Simulation summary

Compound & Space group & System & Method & Remark & Result \\
\hline
baddeleyite-type HfO2 & - & O vacancy adjacent to W on the Hf site, charge -1, spin 3/2, on the O site with 3 Hf at a mean 2.08 Å, about C1 symmetry, nucleus: Hf with 7 O at 2.07 to 2.27 Å, 3.51 Å from the atom with the most spin & HSE06 & - & atomic spin population (Voronoi partitioning) 0.011 electrons; Nd↑ − Nd↓ in the atom's PAW sphere 0.010 electrons \\
Ti-O bond breaking by aqueous H2O2 in the Ti(OH)3-OSi(OH)3 cluster model of Ti silicate without splitting the etchant's O-O bond & - & 1 M etchant, 3 more waters treated explicitly, bond from the metal to the incoming group forms first & ωB97M-V/SMD//B3LYP-D4 & this method missed its lab check; the metal has fewer neighbors than in many solids, so may react far more easily than its film; the metal may hold too few waters; ωB97M-V's barriers on metals are below measured ones; forms with a further bridge, which can be much lower, were left out & common logarithm of the transition-state theory (TST) rate per bond per second in 1 molar etchant at 25 °C 5.5 \\
hexagonal GaN & - & H at an interstitial site adjacent to S on the N site, lowest-energy configuration for each charge state & HSE06 & the pair may not be bound; not checked against measurements & formation energy relative to the unstrained crystal at -1.5% hydrostatic volume strain, charge +2, Fermi energy at the valence band edge 325 meV; formation energy relative to the unstrained crystal at +1.5% hydrostatic volume strain, charge +2, Fermi energy at the valence band edge -317 meV; strain-induced shift in formation energy under -2% in-plane biaxial strain on (001), q = +2, EF = E_VBM 734 meV; strain-induced shift in formation energy under +2% in-plane biaxial strain on (001), q = +2, EF = E_VBM -443 meV; ΔE_form (-1% strain, uniaxial stress ∥ [100], q = +2, EF at VBM, most stable orientation) 179 meV; ΔE_form (+1% strain, uniaxial stress ∥ [100], q = +2, EF at VBM, most stable orientation) -82 meV \\
clean (110) surface of InP & - & Si atom (bonded to N and 3 C; one of 2 alike) of intact adsorbed SiMe3(NHSiMe3), at a coverage of 0.68/nm² & r2SCAN ΔSCF on r2SCAN+rVV10 geometries & its lab check passed, but had no case like this & Si 2p3/2 core-level binding energy (CLBE, from the surface's pre-adsorption vacuum level, aligned to one measured peak) 106.10 eV \\
alpha-quartz SiO2 & P3221 & Ga on Si's site next to P on Si's site, charge +1, spin 1/2, about C1 symmetry, nucleus: Ga with 4 O at 1.75 to 1.92 Å, part of the defect, 1.92 Å from the atom with the most spin & PBEsol on HSE06 geometries & HSE06, which gave the structure, may spread the hole too far & atomic spin population (Voronoi partitioning) -0.005 electrons \\
a-GaZnO (Ga:Zn = 1:1) & - & Zn atom (bonded to 5 O at 1.93 to 2.28 Å), pristine structure from quench run 5 & r2SCAN with semicore states & such values missed their lab check; a learned potential made the glass & electric quadrupole interaction constant C_Q(⁶⁷Zn) 20.8 MHz \\
a-GaZnO (Ga:Zn = 1:5) & - & O atom (bonded to 1 Ga and 3 Zn; 3.96 Å from the defect) at interstitial H (charge -1; as a hydroxyl; nearest metals Zn at 2.5 Å, Zn at 2.5 Å, Zn at 3.3 Å, Zn at 3.4 Å and Zn at 3.6 Å) & HSE06 on r2SCAN geometries & such values missed their lab check; a learned potential made the glass; it may ionize in a larger cell; metals trap two of the electrons, and in HSE06 such forms are almost never as stable as charge +1 & oxygen-17 quadrupolar coupling C_Q 2.91 MHz \\
gas-phase ion-pair formation e⁻ + LaEt3 → LaEt2⁺ + C2H5⁻ + e⁻ & - & - & PBE0-D3(BJ)//ωB97X-D3(BJ) & not checked against measurements & thermochemical reaction threshold ΔE(0 K) 7.62 eV \\